Computed values

formula  space group  system  theory  result
ZrMo2 Laves phase  -  vanadium replacing Mo, substitution level 1/16  PBEsol  substitutional energy -0.04 eV
In5P3As2  R3m  -  PBEsol  C44 26.02 GPa; Hill-averaged Poisson ratio 0.291; Vickers hardness (empirical model) 4.497 GPa; longitudinal sound velocity v_l (polycrystalline) 4.447 km s⁻¹; polycrystalline transverse sound velocity 2.412 km s⁻¹; Θ_D (elastic) 268.8 K